Within r²SCAN+rVV10, the reaction Sr-O + NH3 → Sr-NH2 + H-O of one molecule with one Sr-O bond in amorphous SrTiO3 (at one 2.41 Å bond picked for a low transition state, with the attacked Sr bonded to 7 O, and the leaving O to 2 Ti and 1 Sr at angles of 106° and 159° to the bond, with the molecule beside it, before it reacts) (remark: a learned potential made the glass; other bonds change too) is found to have a net atomic charge on the attacked Sr (Bader) of 1.63 e, an atoms-in-molecules (AIM) net charge of the leaving oxygen of -1.27 e, a net Bader charge on the reacting molecule's N of -1.35 e and a q<sub>Bader</sub>(transferred H) of 0.49 e.